Simulation summary

compound & system & theory & QTAIM charge of the reacting W atom at the transition state [e] & QTAIM charge of the reacting C atom at the transition state [e] & QTAIM charge of the reacting H atom at the transition state [e] \\
\hline
bare (110) face of tungsten & reaction EtOH → C2H5O* + H* (by C-H scission; EtOH = ethanol), 1.13 nm² cell & r2SCAN+rVV10 & 0.25 & -0.23 & -0.16 \\